Computed values

Q: What does scalar-relativistic ωB97M-V give for an isolated pair of neutral Lu atoms (lowest electronic state found, relative to the separate atoms) (remark: not checked against measurements)?
A: The interaction potential at an internuclear distance of 1.5 Å is 27.37 eV, the interaction potential at an internuclear distance of 1.6 Å is 18.41 eV, the interaction potential at an internuclear distance of 1.8 Å is 8.371 eV, the interaction potential at an internuclear distance of 2 Å is 3.836 eV, the interaction potential at an internuclear distance of 2.2 Å is 1.586 eV and the interaction potential at an internuclear distance of 2.4 Å is 0.501 eV.